Calculations on chalcopyrite LiAlTe$_{2}$ with r²SCAN yield a highest principal lattice thermal conductivity (LTC) at 300 K from an r2SCAN phonon BTE calculation of 8.56 W m⁻¹ K⁻¹.
Calculations on orthorhombic RuAs$_{4}$ (C222$_{1}$) with r²SCAN yield a highest principal lattice thermal conductivity (LTC) at 300 K from an r2SCAN phonon BTE calculation of 13.74 W m⁻¹ K⁻¹.